We ran RPBE on rhombohedral GaBAs₂ (space group R3m) and found that its calculated electronic band gap is 0.28 eV.
We ran RPBE on orthorhombic PtNiGe(100) (space group Pmmn) (7.0 Å film) and found that its calculated electronic band gap is 0.00 eV.
When monoclinic PbSi₃C₃Sn (space group Pm) is calculated with PBE, the calculated electronic band gap is 0.00 eV.
We ran rev-vdW-DF2 on In2AlGaTe4 (space group P3m1) and found that its calculated electronic band gap is 0.36 eV.